[r²SCAN] monoclinic Au2SiO3 in Cc: electron effective mass = 0.89 m_0
[rev-vdW-DF2] monoclinic Mo2S2SeTe in Cm, sheet, 2 layers thick: electron effective mass = 0.59 m_0
[r2SCAN+D3(BJ)] trigonal AlAsSiS in P3m1, sheet, 2 layers thick: electron effective mass = 0.69 m_0
[PBEsol] orthorhombic KLi2AgI4 in Aem2: electron effective mass = 0.35 m_0
[r²SCAN] tetragonal CsPb2F5 in I4/mmm: electron effective mass = 0.43 m_0
[PBEsol] tetragonal Ca6HfSe6S2 in I4/mmm: electron effective mass = 0.50 m_0
[optB86b-vdW+U] orthorhombic Sn3ZnO4 in Amm2: electron effective mass = 0.56 m_0
[r2SCAN+D3(BJ)-ATM] Ga6P5As in C2 (remark: doubtful): electron effective mass = 0.40 m_0
[r²SCAN] monoclinic GaAl3P2Sb2 in Cm (remark: doubtful: two programs disagree under PBEsol): electron effective mass = 0.33 m_0
[r²SCAN] orthorhombic Fr2MgSe2 in Ibam: electron effective mass = 0.23 m_0
[r2SCAN+D3(BJ)] triclinic ZnAs2F12 in P-1: electron effective mass = 0.75 m_0
[SG4] monoclinic Zr2Pt3Se10 in C2/m (remark: doubtful): electron effective mass = 0.57 m_0
[r2SCAN+rVV10] monoclinic TlHCl2 in P21/m: electron effective mass = 0.54 m_0
[MS2] orthorhombic CsRbLi2Cd2Te4 in C222: electron effective mass = 0.20 m_0
[TASK] trigonal Rb2LiIrH6 in P-3m1: electron effective mass = 1.26 m_0
[PBEsol] In3Al2P3Sb2 in Imm2: electron effective mass = 0.07 m_0
[PBEsol] Sr2PbC3O9 in C2 (remark: doubtful): electron effective mass = 1.12 m_0
[r²SCAN] monoclinic CsK2InF4 in Cm (remark: doubtful): electron effective mass = 0.76 m_0
[PBEsol] Cu4Mg2SiGeSe7S in Pm: electron effective mass = 0.09 m_0
[r2SCAN+D4] tetragonal MgAg2SiTe4 in I-42m: electron effective mass = 0.15 m_0
[WC] rhombohedral K5LiSbAs in R3m: electron effective mass = 0.13 m_0
[r²SCAN] orthorhombic ZnGeN2: electron effective mass = 0.19 m_0
[MS1] monoclinic MgBeCd2Te4 in Cm: electron effective mass = 0.13 m_0
[r²SCAN] rhombohedral K3Ag3As2 in R-3m: electron effective mass = 0.28 m_0